Calculated properties

| Compound | Space group | Method | Remark | E_f [eV/atom] |
|---|---|---|---|---|
| Ta3Co4Rh | Cmmm | SevenNet-0 (machine-learned potential) | - | -0.25 |
| BaLaAl2Ge2 | P-3m1 | HSE06 hybrid DFT | doubtful: it includes the strain energy of another functional's geometry | -0.65 |
| YRu2P2 | I4/mmm | HSE06 hybrid DFT | doubtful: it includes the strain energy of another functional's geometry | -1.26 |
| TaPt2S3Se3 | P3m1 | rVV10 | - | -0.55 |
| WTi2C3 | Cm | HSE06 hybrid DFT | - | -0.20 |
| Ag2FeInO4 | C2/m | r2SCAN meta-GGA | - | -1.15 |
| WVPd4 | P4/mmm | DFT (PBEsol) | - | -0.18 |
| Au2Ga2Se3Te | C2 | r2SCAN meta-GGA | - | -0.35 |